Simulation summary

CHOH* → HCO* + H* on Si-terminated HfSi(210) (b < c < a) by r2SCAN+rVV10//rev-vdW-DF2 (remark: not checked against measurements) → ΔE$_{rxn}$ (species adsorbed separately) -0.46 eV
uncovered Pt(111) surface, reaction AlMe3 → AlMe2* + Me* (dissociative adsorption), lateral cell area of 1.07 nm² by r2SCAN+rVV10 (remark: not checked against measurements; its electronic state is in doubt; other bonds change too) → reaction energy from separated reactants to product -3.80 eV
the reaction SiCl2I2* → SiClI2* + Cl* on Si-terminated Mo5Si3(110) by rev-vdW-DF2 (remark: not checked against measurements) → ΔE$_{rxn}$ (species adsorbed separately) -1.81 eV
the reaction Al(CH3)2BrCl* + ZrBr3* → Zr(CH3)Br3* + Al(CH3)BrCl* on Al-terminated D023-ZrAl3(110) by RPBE//rev-vdW-DF2 (remark: this method puts whole depositions too far uphill) → ΔE$_{rxn}$ (species adsorbed separately) -0.52 eV
the reaction PF* → F* + P* on Al-terminated Ni2Al3(10-11) by rev-vdW-DF2 (remark: not checked against measurements) → ΔE$_{rxn}$ (species adsorbed separately) -2.32 eV
Co(CO)$_3$(ads) → Co(CO)$_2$(ads) + CO(ads) on CoSi$_2$(111) (Si termination, Co precoverage 2.7 nm⁻²), lateral cell area: 1.12 nm² by rev-vdW-DF2 (remark: this method puts whole depositions too far uphill; the program warned about an electronic state) → ΔE$_{rxn}$ (species adsorbed separately) -0.17 eV
hydroxyl-terminated β-Ga$_2$O$_3$(010), 5.8 terminal OH and 5.8 bridging OH per nm², reaction O-H* + Ga(NMe2)3 → O-Ga(NMe2)2* + HNMe2 (first ligand exchange), lateral cell area of 1.37 nm² by ωB97M-V//r2SCAN+rVV10 (remark: not checked against measurements; other bonds change too) → reaction energy ΔE, separated reactants → adsorbed products (before desorption) -1.91 eV
La$_2$O$_3$ with an amorphous structure, reaction La-O + CH3OH → La-OCH3 + H-O of one molecule with one La-O bond, lowest identified by screening such bonds by r2SCAN+rVV10 (remark: this method missed its lab check on reaction energies; a learned potential made the glass; the search is unsure in glasses with a metal; may be too high, as the bonds picked for it gave no value; the attacked bond doesn't fully break) → ΔE$_{rxn}$ (vs. free molecule + empty glass, negative = favourable) -1.03 eV
Al(N(CH$_3$)$_2$)3(ads) + CuCl(ads) → Al(N(CH$_3$)$_2$)3Cl(ads) + Cu(ads) on η2-CuAl(001) with mixed Al/Cu termination, axes b < c < a by rev-vdW-DF2 (remark: this method puts whole depositions too far uphill) → ΔE$_{rxn}$ (species adsorbed separately) -0.04 eV
the reaction SiH3CH3* → SiH2CH3* + H* on Si-terminated tetragonal WSi2(112) precovered with 14.5 Si per nm², 1.24 nm² cell by RPBE//rev-vdW-DF2 (remark: not checked against measurements; the surface itself rearranges; the layer rearranges into a lower form than its reference; an adsorbed state may be short-lived; the search may have missed a lower arrangement of the layer) → ΔE$_{rxn}$ (species adsorbed separately) -0.99 eV
Ge(110) with one F bonded to every outermost Ge atom, etch step (*Ge)(*GeF)GeF2 + F(g) → (*Ge)GeF3 + *GeF• (F• breaking the Ge-Ge chain bond; once the site has reacted with 1 F2), A = 1.36 nm² per surface cell by r2SCAN+rVV10 (remark: not checked against measurements) → reaction energy relative to the separated reactants -3.31 eV, best-site reaction energy, ΔE$_r$, with the separated reactants as the zero of energy -3.38 eV
Nb$_2$O$_5$ with an amorphous structure, reaction Nb-O + NH3 → Nb-NH2 + H-O of one molecule with one Nb-O bond, representative scissile bond of 2 Å, attacked Nb center 6-fold coordinated by O, departing O 2-fold by Nb with a bond angle of 148° by rev-vdW-DF2 on r2SCAN+rVV10 geometries (remark: the same calculation in r2SCAN+rVV10 missed its lab check on reaction energies; a learned potential made the glass; other bonds change too; the search is unsure in glasses with a metal; the attacked bond doesn't fully break) → ΔE$_{rxn}$ (vs. free molecule + empty glass, negative = favourable) 0.49 eV
elementary step *HCOOH → *COOH + *H on Rh(211) in the presence of 1.7 adsorbed MeCp per nm², lateral cell area: 1.78 nm² by optB88-vdW//rev-vdW-DF2 (remark: not checked against measurements; the layer has a lower arrangement that the search missed) → ΔE$_{rxn}$ (species adsorbed separately) -0.67 eV
low-cristobalite SiO$_2$(101) with 4.9 single silanol groups per square nanometre, reaction O-InEt2* + O3 → O-InEt(OOOEt)* (oxidant's insertion; following O-H* + InEt3 → O-InEt2* + C2H6; the grafted In is bonded to one O and one OH of the surface), lateral cell area of 1.63 nm² by r2SCAN+rVV10 (remark: not checked against measurements) → reaction energy from separated reactants to product -3.22 eV, E(product, best site found) − E(separated reactants) -3.42 eV
Zn$_2$SiO$_4$ with an amorphous structure, reaction Zn-O + HCl → Zn-Cl + H-O of one molecule with one Zn-O bond, lowest identified by screening such bonds by r2SCAN+rVV10 (remark: this method missed its lab check on reaction energies; a learned potential made the glass; the search is unsure in glasses with a metal; the attacked bond doesn't fully break) → ΔE$_{rxn}$ (vs. free molecule + empty glass, negative = favourable) -2.20 eV
Si(111) with one Cl bonded to every outermost Si atom, etch step (*Si)2SiCl2 + F2(g) → (*Si)SiCl2F + *SiF (F2 breaking the Si-Si back bond; once the site has reacted with 1 Cl2), A = 1.15 nm² per surface cell by ωB97M-V//r2SCAN+rVV10 (remark: not checked against measurements; an adsorbed atom starts beneath the surface; includes the strain of a crowded layer) → reaction energy relative to the separated reactants -8.04 eV
N(CH$_3$)$_2$* → CH$_3$NCH$_2$* + H* on C-precovered, Si-terminated Mo$_3$Si(110) (8.9 C/nm²), lateral cell area: 1.35 nm² by RPBE//rev-vdW-DF2 (remark: not checked against measurements; the surface itself rearranges; may include a further rebuilding of the surface) → ΔE$_{rxn}$ (species adsorbed separately) 0.72 eV
hydroxylated α-phase Al$_2$O$_3$(0001) slab with 5.1 on-top OH and 5.1 bridging OH per nm², reaction O-H* + ZrCp(NMe2)3 → O-Zr(C5H5)(NMe2)2* + HNMe2 (first ligand exchange), lateral cell area of 1.37 nm² by RPBE//r2SCAN+rVV10 (remark: not checked against measurements; other bonds change too) → reaction energy from separated reactants to separated products -0.17 eV, reaction energy ΔE, separated reactants → adsorbed products (before desorption) 0.26 eV, desorption energy of the volatile product -0.43 eV
H-saturated diamond(110), reaction H* + H* → H2(g) (recombinative desorption) at two bonded surface atoms (C-H and C-H), lateral cell area of 1.07 nm² by r2SCAN+rVV10 (remark: not checked against measurements) → reaction energy to the separated products 3.43 eV, surface reaction energy excluding product desorption 3.36 eV, desorption energy of the volatile product 0.07 eV
elementary step CH$_3$CH$_2$I* → CH$_3$CHI* + H* on I-covered Ir(111) with 4.8 preadsorbed I atoms per nm², lateral cell area: 1.03 nm² by rev-vdW-DF2 (remark: not checked against measurements; an adsorbed state may be short-lived) → ΔE$_{rxn}$ (species adsorbed separately) 0.15 eV
Ta(110) with 4.9 Cl per nm² on its terrace, etch step *TaO + *Cl → TaOCl(g) (the Ta is an adatom, and takes Cl from the terrace), 1.23 nm² cell by RPBE//r2SCAN+rVV10 (remark: not checked against measurements; its electronic state is in doubt) → reaction energy to the adsorbed product in its lowest form found -0.42 eV
reaction Ni(tmeda)Cl* + AlH(CH3)2Cl* → Ni(tmeda)(CH3)Cl* + AlH(CH3)Cl* on Al-terminated NiAl(100), tmeda: tetramethylethylenediamine by r2SCAN+rVV10//rev-vdW-DF2 (remark: this method puts whole depositions too far uphill; a bond is so stretched that an adsorbate may be little more than its pieces) → ΔE$_{rxn}$ (species adsorbed separately) 0.79 eV
Au (111) surface, no adsorbates, etch step ClF3(g) → ClF2 (on 2 Au) + F (on 2 Au) (ClF3 breaking its Cl-F bond), A = 1.16 nm² per surface cell by rev-vdW-DF2//r2SCAN+rVV10 (remark: not checked against measurements) → reaction energy relative to the separated reactants -2.53 eV
the reaction HCOOH* → COOH* + H* on Ru(0001) precovered with 1.3 dmbd per nm², 1.59 nm² cell, dmbd: 2,3-dimethylbutadiene by r2SCAN+rVV10//rev-vdW-DF2 (remark: not checked against measurements) → ΔE$_{rxn}$ (species adsorbed separately) -1.10 eV
InGaZnO$_4$ with an amorphous structure, reaction In-O + HBr → In-Br + H-O of one molecule with one In-O bond, at one 2.19 Å bond chosen for a low-lying TS, where the attacked In has 6 O neighbors and the leaving O has 1 Zn and 3 In, at 93°, 98° and 128° to the bond by rev-vdW-DF2 on r2SCAN+rVV10 geometries (remark: the same calculation in r2SCAN+rVV10 missed its lab check on reaction energies; a learned potential made the glass; other bonds change too; the search is unsure in glasses with a metal; the molecule falls apart with no barrier; the attacked bond doesn't fully break) → ΔE$_{rxn}$ (vs. free molecule + empty glass, negative = favourable) 0.34 eV
*TiI4 + *SiCl3 → *TiI3 + *SiCl3I on the mixed Si/Ti-terminated Ti5Si3(0001) surface by rev-vdW-DF2 (remark: this method puts whole depositions too far uphill; the program warned about an electronic state) → ΔE$_{rxn}$ (species adsorbed separately) 0.30 eV
the reaction Ni(tmeda)Cl2* → NiCl2* + tmeda* on Ni(111), tmeda: tetramethylethylenediamine by optB88-vdW//rev-vdW-DF2 (remark: this method puts whole depositions too far uphill) → ΔE$_{rxn}$ (species adsorbed separately) -0.43 eV
the reaction RuCl2* + H* → RuCl* + HCl* on Al/Ru-terminated RuAl(110) by rev-vdW-DF2 (remark: this method puts whole depositions too far uphill) → ΔE$_{rxn}$ (species adsorbed separately) 1.39 eV
otherwise H-covered cubic SiC(001)-2×1 (3C polytype), reaction H(g) + CH3* → CH4(g) (abstraction by a radical) at a surface Si atom, neighbouring Si atom carrying H, lateral cell area 1.52 nm² by RPBE//r2SCAN+rVV10 (remark: not checked against measurements) → reaction energy from separated reactants to separated products -1.66 eV, reaction energy ΔE, separated reactants → adsorbed products (before desorption) -1.61 eV, desorption energy of the volatile product -0.04 eV
Hf(NH$_3$)F$_4$* → Hf(NH$_2$)(HF)F$_3$* on Hf/N-terminated HfN(100) by rev-vdW-DF2 (remark: this method puts whole depositions too far uphill) → ΔE$_{rxn}$ (species adsorbed separately) 1.35 eV
amorphous Na2Si2O5, reaction Na-O + NH3 → Na-NH2 + H-O of one molecule with one Na-O bond, at one 2.2 Å bond picked for a low transition state and for a low product, with the attacked Na bonded to 3 O, and the leaving O to 1 Si and 2 Na at angles of 87° and 145° to the bond by r2SCAN+rVV10 (remark: this method missed its lab check on reaction energies; a learned potential made the glass; other bonds change too; the search is unsure in glasses with a metal; includes a lasting rearrangement of the glass) → ΔE$_{rxn}$ (vs. free molecule + empty glass, negative = favourable) 0.24 eV
β-Si$_3$N$_4$(0001) with 6.0 × 10¹⁴ NH$_2$/cm² and 6.0 × 10¹⁴ NH/cm², etch step (*N)2(*NH)Si(OCH3) + HCl(g) → (*N)2(*NH)SiCl + CH3OH(g) (HCl replacing OCH3), 1.50 nm² slab model by HSE06-D3(BJ)//r2SCAN+rVV10 (remark: not checked against measurements) → reaction energy from separated reactants to separated products -0.01 eV, energy of the adsorbed products relative to the separated reactants -0.37 eV, E$_{des}$ of the gaseous product 0.36 eV